{"compound": "Sc2ZrNiCu2Al2Ga", "space_group": "Amm2", "method": "LDA", "remark": "doubtful: it includes the strain energy of another functional's geometry", "Sc2ZrNiCu2Al3–Sc2ZrNiCu2Ga3 mixing energy (Amm2 endmembers as reference) [meV/atom]": -1.298}